Task: estimate the transition-state theory on ωB97M-V//r2SCAN+rVV10 result for the reaction HfCl4 → HfCl3* + Cl* at a full inhibitor layer of bis(dimethylamino)dimethylsilane (bound by SiMe2(NMe2)2 + H* → SiC4H12N* + C2H7N; 1.7 per nm²), less one molecule per cell, on amorphous HfO2 surface bearing 6.7 OH groups per nm² (1.19 nm² cell, gas at 10 Pa) (remark: not checked against measurements; one patch of a glass that a learned potential made; with estimated vibrations).
Answer: decadic logarithm of the rate coefficient in s⁻¹ for reaction out of the adsorbed state at 250 °C 9.5

Q: What does PBE0-D3(BJ)//ωB97X-D3(BJ) give for the gas-phase dissociative electron attachment e⁻ + MoOCl(OH) → MoOCl + OH⁻ (remark: not checked against measurements)?
A: The 0 K thermochemical threshold energy is 2.88 eV.